Computed values

1. CoMn<sub>3</sub>Ti<sub>2</sub> [P6<sub>3</sub>/mmc]: r2SCAN formation energy -0.18 eV/atom
2. HfAs<sub>2</sub> [Pnma]: r2SCAN formation energy -0.84 eV/atom
3. Sc<sub>4</sub>Au<sub>3</sub>AgO<sub>8</sub> [P6<sub>3</sub>/mmc]: HSE06 formation energy -2.35 eV/atom
4. Hg<sub>3</sub>Re<sub>4</sub>Nb<sub>4</sub>Ti<sub>4</sub> [I4/mmm]: r2SCAN formation energy -0.26 eV/atom
5. Hf<sub>3</sub>Ge<sub>2</sub>As<sub>4</sub> [Pnma]: r2SCAN+rVV10 formation energy -0.79 eV/atom
6. LaSb<sub>3</sub>S<sub>6</sub> [P2<sub>1</sub>/c]: HSEsol formation energy -0.82 eV/atom
7. FeNi<sub>11</sub>Ca<sub>4</sub>O<sub>16</sub> [P-1]: r2SCAN+U formation energy -1.72 eV/atom
8. Nb<sub>13</sub>KO<sub>33</sub> [Pmmm]: PBEsol formation energy -2.68 eV/atom
9. MgIn2Se4 [Imma]: r2SCAN+rVV10 formation energy -0.91 eV/atom
10. TiNdSbO<sub>6</sub> [P-1]: r2SCAN formation energy -2.81 eV/atom
11. Pt<sub>7</sub>Co<sub>3</sub>Mn<sub>2</sub> [P-3m1]: r2SCAN formation energy -0.26 eV/atom
12. In<sub>2</sub>La<sub>4</sub>O<sub>4</sub>Te<sub>3</sub> [I4/mmm]: r2SCAN formation energy -2.56 eV/atom
13. HfScAsP [P6<sub>3</sub>/mmc]: r2SCAN+rVV10 formation energy -1.50 eV/atom
14. Pt<sub>2</sub>Ti<sub>4</sub>B<sub>9</sub> [P3m1], no spin: r2SCAN formation energy -0.87 eV/atom
15. Cs2ZrO3 [Cmcm]: HSE06 formation energy -2.49 eV/atom
16. Ba2H3(OH) [P21/m]: r2SCAN+rVV10 formation energy -1.14 eV/atom
17. Cr<sub>2</sub>NiO<sub>7</sub> [P2<sub>1</sub>]: r2SCAN+U formation energy -1.53 eV/atom
18. Li2Cu3F8 [P4332]: r2SCAN+U formation energy -2.21 eV/atom
19. CeGaO3 (cerium gallate) [Pnma]: r2SCAN+U formation energy -3.04 eV/atom
20. Ag2HgSI2 [Cmc21]: r2SCAN+rVV10 formation energy -0.26 eV/atom
21. V<sub>2</sub>Ni<sub>3</sub>O<sub>8</sub> [P4<sub>3</sub>32]: HSE06 formation energy -2.02 eV/atom
22. GdTlSe<sub>2</sub> [P6<sub>3</sub>/mmc]: r2SCAN formation energy -1.58 eV/atom
23. Pd<sub>9</sub>Ti<sub>2</sub>Sb [P4/mmm]: r2SCAN formation energy -0.56 eV/atom
24. Sn<sub>2</sub>Th<sub>3</sub>Ca<sub>4</sub>As<sub>8</sub> [R-3m]: r2SCAN+rVV10 formation energy -1.31 eV/atom